Compound, Space group, Method, Result
Ba2CoCu2O2S2, I4/mmm, r2SCAN, main component Vzz of the EFG tensor at Ba -6.95 ×10²¹ V/m²; electric field gradient asymmetry η at the barium nucleus 0.27; absolute value of eQV_zz/h at the barium nucleus 39.7 MHz; highest-frequency Ba NQR line 20.1 MHz; main component Vzz of the EFG tensor at Cu 0.84 ×10²¹ V/m²; electric field gradient asymmetry η at the copper nucleus 0.05
C22H18Cr2HgO10, P-1, r²SCAN+rVV10, main component Vzz of the EFG tensor at Cr -5.03 ×10²¹ V/m²; electric field gradient asymmetry η at the chromium nucleus 0.95; absolute value of eQV_zz/h at the chromium nucleus 18.2 MHz; highest-frequency Cr NQR line 10.4 MHz
Ag5F, Cmmm, r2SCAN, main component Vzz of the EFG tensor at F 5.21 ×10²¹ V/m²; electric field gradient asymmetry η at the fluorine nucleus 0.81
CaIrAs, P213, r2SCAN, main component Vzz of the EFG tensor at Ca 1.23 ×10²¹ V/m²; electric field gradient asymmetry η at the calcium nucleus 0.00; absolute value of eQV_zz/h at the calcium nucleus 1.22 MHz; highest-frequency Ca NQR line 0.261 MHz; main component Vzz of the EFG tensor at As 7.18 ×10²¹ V/m²; electric field gradient asymmetry η at the arsenic nucleus 0.00
AlGaSeTe3Zn, P1, r²SCAN+rVV10, main component Vzz of the EFG tensor at Zn 0.57 ×10²¹ V/m²; electric field gradient asymmetry η at the zinc nucleus 0.81; absolute value of eQV_zz/h at the zinc nucleus 1.68 MHz; highest-frequency Zn NQR line 0.459 MHz; main component Vzz of the EFG tensor at Ga -0.55 ×10²¹ V/m²; electric field gradient asymmetry η at the gallium nucleus 0.72
NiPd3Al4 intermetallic, P4/mmm, r2SCAN, main component Vzz of the EFG tensor at Ni -0.33 ×10²¹ V/m²; electric field gradient asymmetry η at the nickel nucleus 0.00; absolute value of eQV_zz/h at the nickel nucleus 1.31 MHz; highest-frequency Ni NQR line 0.655 MHz
HgC2NH8Br3, P2_1/m, r²SCAN+rVV10, main component Vzz of the EFG tensor at N 1.12 ×10²¹ V/m²; electric field gradient asymmetry η at the nitrogen nucleus 0.19; absolute value of eQV_zz/h at the nitrogen nucleus 0.552 MHz; highest-frequency N NQR line 0.440 MHz
TaAlGe, Fdd2, r2SCAN, main component Vzz of the EFG tensor at Ta -5.44 ×10²¹ V/m²; electric field gradient asymmetry η at the tantalum nucleus 0.38; absolute value of eQV_zz/h at the tantalum nucleus 417 MHz; highest-frequency Ta NQR line 88.0 MHz; main component Vzz of the EFG tensor at Al -2.72 ×10²¹ V/m²; electric field gradient asymmetry η at the aluminum nucleus 0.23
Br2NbSSe, P-1, r²SCAN+rVV10, main component Vzz of the EFG tensor at S 18.2 ×10²¹ V/m²; electric field gradient asymmetry η at the sulfur nucleus 0.13; absolute value of eQV_zz/h at the sulfur nucleus 30.5 MHz; highest-frequency S NQR line 15.3 MHz
MgAuZn, I4mm, r2SCAN, main component Vzz of the EFG tensor at Mg -0.41 ×10²¹ V/m²; electric field gradient asymmetry η at the magnesium nucleus 0.00; absolute value of eQV_zz/h at the magnesium nucleus 1.96 MHz; highest-frequency Mg NQR line 0.588 MHz; main component Vzz of the EFG tensor at Zn -2.34 ×10²¹ V/m²; electric field gradient asymmetry η at the zinc nucleus 0.00
La2Zn15Ga2 intermetallic, R-3m, r2SCAN, main component Vzz of the EFG tensor at La -0.40 ×10²¹ V/m²; electric field gradient asymmetry η at the lanthanum nucleus 0.00; absolute value of eQV_zz/h at the lanthanum nucleus 1.99 MHz; highest-frequency La NQR line 0.426 MHz; main component Vzz of the EFG tensor at Ga -6.26 ×10²¹ V/m²; electric field gradient asymmetry η at the gallium nucleus 0.00
scandium nickel germanide Sc3Ni4Ge4, Immm, r2SCAN, main component Vzz of the EFG tensor at Ni -2.93 ×10²¹ V/m²; electric field gradient asymmetry η at the nickel nucleus 0.57; absolute value of eQV_zz/h at the nickel nucleus 11.5 MHz; highest-frequency Ni NQR line 6.04 MHz